cubic LaSrB12 in Fm-3m by r²SCAN → R at λ = 450 nm 29 %, R at λ = 550 nm 27 %, R at λ = 633 nm 18 %, R at λ = 650 nm 16 %